Simulation summary

formula & theory & remark & distance to the nearest V atom at the step's foot [angstrom] & QTAIM charge at the foot of the step [e] & absolute Hirshfeld spin moment at the foot of the step [μ_B] \\
\hline
single Rh adatom at a close-packed step of V(110) & GGA-PBEsol & the adatom is metastable, as it's lower once it enters or rearranges the surface & 2.32 & -1.05 & 0.00 \\